Simulation summary

Crystal	Space group	Case	Theory	Remark	Result
modified spinel Mg₂SiO₄	-	Ni substituting for Si (NiSi), 1 in 4	BLYP	-	total magnetic moment per cell 4 μB; largest atomic spin magnetic moment 1.989 μB
Cs₂AuAs	No. 63	neutral vacant Au site (VAu), 32-atom cell	DD-RSH-CAM	doubtful	total magnetic moment per cell 1 μB
Mg5MnS6	C2/m	Se substituting for S (site 1 of 2), 4.17% Se	DFT-r2SCAN	-	total magnetic moment per cell 20 μB; largest atomic spin magnetic moment 4.508 μB
CsLiCu₂Br₄	No. 23	neutral vacant Cu site (VCu), 32-atom cell	DFT-HSE06	doubtful	total magnetic moment per cell 1 μB
Ba₂ZrSnO₆	No. 225	Bi substituting for Sn (BiSn), 1 in 4	rVV10	doubtful	total magnetic moment per cell 0.406 μB; largest atomic spin magnetic moment 0.084 μB
CrOF₃	No. 76	Mn substituting for Cr (MnCr), 1 in 8	optB88-vdW+U	-	total magnetic moment per cell 8.999 μB; largest atomic spin magnetic moment 2.623 μB
BaCrP₂O₇	No. 2	neutral vacant O site (VO) (site 3 of 7), 44-atom cell	AM05	-	total magnetic moment per cell 16 μB; largest atomic spin magnetic moment 3.717 μB
BiAlO₃	No. 99	Ti substituting for Al (TiAl), 1 in 8	DFT (LDA)	doubtful: the moment doesn't fit the electron count, so bands are partly filled on this k-mesh	total magnetic moment per cell 0.511 μB; largest atomic spin magnetic moment 0.447 μB
CrPS₃Te	-	Mn substituting for Cr (MnCr) in a sheet, 1 in 6	DFT-r2SCAN	doubtful: the moment doesn't fit the electron count, so bands are partly filled on this k-mesh	total magnetic moment per cell 18.5 μB; largest atomic spin magnetic moment 3.463 μB
In₂AlPAs₂	No. 156	Si substituting for As (SiAs) (site 3 of 4), 1 in 16	PBEsol+D3(BJ)	doubtful: the moment doesn't fit the electron count, so bands are partly filled on this k-mesh	total magnetic moment per cell 0.556 μB; largest atomic spin magnetic moment 0.065 μB
RbFeS₂	No. 12	Te substituting for S (TeS) (2-fold site), 1 in 20	WC	-	total magnetic moment per cell 0.000 μB; largest atomic spin magnetic moment 2.458 μB
Mg₂PbMnO₆	No. 146	neutral vacant O site (VO) (site 2 of 2), 40-atom cell	DFT-PBEsol	-	total magnetic moment per cell 12 μB; largest atomic spin magnetic moment 2.477 μB
Fr₄ClBr₃	No. 221	neutral vacant Fr site (VFr) (next to 6 Br), 32-atom cell	DFT-r2SCAN	-	total magnetic moment per cell 1 μB; largest atomic spin magnetic moment 0.135 μB
1T-PtS₂	No. 164	Bi substituting for S (BiS), 1 in 18	r2SCAN+D3(BJ)	doubtful	total magnetic moment per cell 0.407 μB; largest atomic spin magnetic moment 0.058 μB
titanite-type CaAlTaO₅	-	Cd substituting for Al (CdAl), 1 in 4	DFT-PBEsol	-	total magnetic moment per cell 0.999 μB; largest atomic spin magnetic moment 0.201 μB
4H-SnS₂	-	B substituting for Sn (BSn), 1 in 8	DFT-r2SCAN	-	total magnetic moment per cell 1 μB; largest atomic spin magnetic moment 0.272 μB